{"formula": "potassium barium tin telluride K₂BaSnTe₄", "sg": "I4̄2m, #121", "xc": "r²SCAN+rVV10", "mean K Bader volume [Å3]": 22.1, "mean Ba Bader volume [Å3]": 30.0, "mean Sn Bader volume [Å3]": 24.8, "mean Te Bader volume [Å3]": 48.9}
{"formula": "langbeinite-type K₂Ca₂S₃O₁₂", "sg": "P2₁3, #198", "xc": "DFT (r2SCAN)", "mean K Bader volume [Å3]": 20.9, "mean Ca Bader volume [Å3]": 12.2, "mean S Bader volume [Å3]": 3.5, "mean O Bader volume [Å3]": 17.5}
{"formula": "yttrium manganese bromide Y₇MnBr₁₂", "sg": "R3̄, #148", "xc": "r²SCAN+rVV10", "mean Y Bader volume [Å3]": 16.7, "mean Mn Bader volume [Å3]": 35.2, "mean Br Bader volume [Å3]": 38.1}
{"formula": "Na-Cd-Sn compound Na₂CdSn", "sg": "P6₃/mmc, #194", "xc": "DFT (r2SCAN)", "mean Na Bader volume [Å3]": 11.3, "mean Cd Bader volume [Å3]": 35.4, "mean Sn Bader volume [Å3]": 51.0}
{"formula": "Pd-Bi compound Pd₅Bi₄", "sg": "C2/m, #12", "xc": "DFT (r2SCAN)", "mean Pd Bader volume [Å3]": 18.7, "mean Bi Bader volume [Å3]": 23.5}
{"formula": "calcium chromium cobalt carbide Ca₄CrCo₂C₅", "sg": "C2/m, #12", "xc": "DFT (r2SCAN)", "mean Ca Bader volume [Å3]": 14.0, "mean Cr Bader volume [Å3]": 18.4, "mean Co Bader volume [Å3]": 20.5, "mean C Bader volume [Å3]": 15.7}
{"formula": "mercury beryllium selenide HgBeSe₂", "sg": "Pna2₁, #33", "xc": "DFT (r2SCAN)", "mean Hg Bader volume [Å3]": 25.2, "mean Be Bader volume [Å3]": 2.4, "mean Se Bader volume [Å3]": 31.0}
{"formula": "scandium nickel palladium silicide ScNiPdSi₃", "sg": "I4/mmm, #139", "xc": "DFT (r2SCAN)", "mean Sc Bader volume [Å3]": 11.0, "mean Ni Bader volume [Å3]": 15.5, "mean Pd Bader volume [Å3]": 17.8, "mean Si Bader volume [Å3]": 15.1}